Computed values

compound, symmetry, case, method, remark, result, experimental value
ZrPtGe, Pnma, "(001) surface, 15.3 Å film", HSE06 hybrid DFT, -, E_vac − EF 4.13 eV, -
platinum (Pt), -, "(311)-oriented surface, t_film = 4.7 Å", DFT-LDA, doubtful: it includes the strain energy of another functional's geometry, surface energy γ 2.24 J m-2, Pt (Fm-3m): mean surface energy = 2.28 J/m² (solid at melting point)